Calculated properties

Compound	System	Theory	Remark	Binding energy to the surface (negative if bound) [eV]
NF3 on a Si(100)-(2×1) slab whose dimer atoms each carry one H	molecular adsorption, coverage 0.85 nm⁻²	HSE06-D3//r2SCAN+rVV10	not checked against measurements; at best metastable, as a reacted form is lower in r2SCAN+rVV10	-0.11
GeH4 adsorbed on the α-cristobalite SiO2 (101) surface (4.9 single silanols nm⁻²)	molecular adsorption, coverage 0.61 nm⁻²	rev-vdW-DF2//r2SCAN+rVV10	the same calculation in r2SCAN+rVV10 missed its lab check	-0.19